Computed values

| crystal | symmetry | case | functional | remark | result |
|---|---|---|---|---|---|
| ordered AlAs0.25Sb0.75 | I-42m | point defect Zn_Al (site 1 of 2), site fraction 1/16 | r2SCAN meta-GGA | - | substitution energy 0.85 eV |
| VAgAl2 | P4/mmm | - | r2SCAN+D3(BJ)-ATM | - | density of states within about 0.2 eV of the Fermi level 0.350 states/eV per atom; mean Fermi velocity 4.368 10⁵ m/s |
| Ba2ScPbO6 | Fm-3m | neutral point defect V_Sc, cell size N_atoms = 40 | vdW-DF2 | doubtful: the average over energy may be far from the value at the Fermi level itself, and can even change the other way | density of states within about 0.4 eV of the Fermi level 0.896 states/eV per atom |
| Sr5SnSe6(010) surface | C2/m | 13.1 Å thin film | r2SCAN meta-GGA | - | electron affinity 1.49 eV |
| Cu6In2SnSb | Pmm2 | - | DFT (PBEsol) | - | energy of formation 0.06 eV per atom |
| Cd2HgS3 | Cmc2_1 | - | r2SCAN meta-GGA | - | theoretical band gap 0.99 eV |
| Bi2AsSe | R-3m | - | LAK | - | density of states within about 0.4 eV of the Fermi level 0.538 states/eV per atom |
| cubic antiperovskite Ba3SnN | - | neutral point defect V_N, 40-atom cell, chemical potentials of the pure elements | HSE06 hybrid DFT | doubtful: it includes the strain energy of another functional's geometry | defect formation energy -2.36 eV |
| Sc3HfC2S2 | P3m1 | neutral point defect Hf_S (next to 3 Hf and 3 Sc), cell size N_atoms = 32 | HSE06 hybrid DFT | - | density of states within about 0.4 eV of the Fermi level 0.220 states/eV per atom |
| Au2SiTe4 | - | (101) film, about 10 Å thick (on the ordered crystal's own axes), with Se for the outermost Te | DFT (PBEsol) | - | work function 5.14 eV |
| InGa6P4As3 | Cm | neutral point defect V_As (site 3 of 3), cell size N_atoms = 42 | DFT-LDA | - | theoretical gap between filled and empty levels 0.000 eV |
| tetragonal TlS | I4/mcm | (100) surface, 3.8 Å film | DFT-LDA | doubtful: it includes the strain energy of another functional's geometry | surface energy 0.35 J/m² |